First-principles data

| Compound | Case | Method | Remark | Result |
|---|---|---|---|---|
| bare RuAl(110) surface | surface Ru atom (bonded to H, 6 Al and 4 Ru, and to C of the adsorbate; 0.1 Å above the adsorbate-free surface's top heavy atom) beside reacted HCOOH (split into CHO2 (on Al and Ru) and H (on Ru)), surface coverage 1.00 nm⁻² | r²SCAN+rVV10 | other products may be lower | d(Ru–H) 1.78 Å; smallest bonded Ru–Al distance 2.53 Å; maximum Ru–Al bond length 2.74 Å; minimum bond distance r_min(Ru–Ru) 2.89 Å; longest Ru–Ru bond length 3.07 Å; length of the Ru-C bond to the adsorbed species 2.00 Å |
| Ru(0001)-(2×2) with 0.25 ML of O in hcp sites | surface Ru atom (bonded to H and 9 Ru; 1.2 Å below the adsorbate-free surface's top heavy atom) beside intact adsorbed HexSH, surface coverage 0.99 nm⁻² | r²SCAN+rVV10 | - | d(Ru–H) 2.04 Å; minimum bond distance r_min(Ru–Ru) 2.56 Å; longest Ru–Ru bond length 2.71 Å |